crystal; symmetry; case; method; density of states within about 0.2 eV of the Fermi level [states/eV per atom]; mean Fermi velocity [10⁵ m/s]; spin polarisation near the Fermi level [%]; largest spin moment on one atom [μB]
Ni-Ir compound NiIr2; P-3m1, #164; at the lattice parameters of RuIr2; SCAN+rVV10; 0.723; 5.264; 3.02; 0.924